Simulation summary

When ordered Cs₀.₅Rb₀.₅CrCl₃ in P2₁ is calculated with r²SCAN, the mass density is 3.16 g cm⁻³, the energy relative to the most stable decomposition products is 22 meV/atom and the cohesive energy is 3.40 eV per atom.
We ran GGA-PBE on GdCs₅O₄ in I-4 and found that its mass density is 4.07 g cm⁻³, its energy relative to the most stable decomposition products is 36 meV/atom and its cohesive energy is 3.57 eV per atom.
We ran HSEsol on Ba₃Cs₂GeCl₄ in I4/mmm and found that its mass density is 3.99 g cm⁻³ and its energy relative to the most stable decomposition products is 105 meV/atom.
When Al₂Tm₅Ge in Fmmm is calculated with r²SCAN, the mass density is 8.34 g cm⁻³, the energy relative to the most stable decomposition products is 38 meV/atom and the density of states at the Fermi level is 0.56 per eV per atom.
When Mn₆Y₂O₉ in C2/m is calculated with r2SCAN+U, the mass density is 5.00 g cm⁻³ and the energy relative to the most stable decomposition products is 56 meV/atom.
When HfCuCsS₃ in Cmcm is calculated with r²SCAN, the mass density is 5.48 g cm⁻³, the energy relative to the most stable decomposition products is -87 meV/atom and the cohesive energy is 4.79 eV per atom.
When Ba2CuReO6 in I4mm is calculated with r²SCAN, the mass density is 7.54 g cm⁻³, the energy relative to the most stable decomposition products is -11 meV/atom and the cohesive energy is 5.51 eV per atom.
We ran r²SCAN on Zr₂ThBa₃O₉ in P321 and found that its mass density is 6.67 g cm⁻³, its energy relative to the most stable decomposition products is 46 meV/atom and its cohesive energy is 6.84 eV per atom.
We ran r2SCAN+U+rVV10 on PdCoK₂Cl₆ in P2₁/c and found that its mass density is 3.29 g cm⁻³ and its energy relative to the most stable decomposition products is 25 meV/atom.
We ran GGA-PBE on Pd₂Re₂TaTi₃ in P4/nmm and found that its mass density is 11.92 g cm⁻³, its energy relative to the most stable decomposition products is 16 meV/atom, its cohesive energy is 6.36 eV per atom and its density of states at the Fermi level is 0.83 per eV per atom.
We ran GGA-PBE on Al₆Pt₇Sm₄ in Im-3m and found that its mass density is 11.01 g cm⁻³ and its density of states at the Fermi level is 0.50 per eV per atom.
We ran r2SCAN+rVV10 on Mo₂OHCl₅ in Pm and found that its mass density is 3.41 g cm⁻³, its energy relative to the most stable decomposition products is 60 meV/atom and its cohesive energy is 3.88 eV per atom.
We ran r²SCAN on MnRuAl2 in Fm-3m and found that its mass density is 6.42 g cm⁻³, its energy relative to the most stable decomposition products is 34 meV/atom, its cohesive energy is 4.72 eV per atom and its density of states at the Fermi level is 0.42 per eV per atom.
We ran r²SCAN on Cr₅RbSe₈ in P2/m and found that its mass density is 4.92 g cm⁻³, its energy relative to the most stable decomposition products is 35 meV/atom and its cohesive energy is 3.67 eV per atom.
We ran r²SCAN on Rb2NaTlF6 in Fm-3m and found that its mass density is 5.01 g cm⁻³, its energy relative to the most stable decomposition products is -26 meV/atom and its cohesive energy is 3.67 eV per atom.
When TlI-type silver chloride is calculated with r²SCAN, the mass density is 5.83 g cm⁻³, the energy relative to the most stable decomposition products is 30 meV/atom and the cohesive energy is 2.70 eV per atom. In the lab, AgCl (Fm-3m) shows a cohesive energy of 127 kcal/mol. In the lab, AgCl (rock salt, Fm-3m) shows a density of 5.57 g/cm³ (300 K, X-ray).